Computed values

Compound, Symmetry, Functional, Remark, Alloy formation enthalpy from the Fm-3m parent compounds InN and InAs [meV per atom]
In4As3N, "Pm-3m, cubic", SevenNet-0 (machine-learned potential), doubtful: the cell and its end members may not have kept one structure, 292.1
In4AsN3, "Pm-3m, cubic", LDA, doubtful: it includes the strain energy of another functional's geometry, 407.1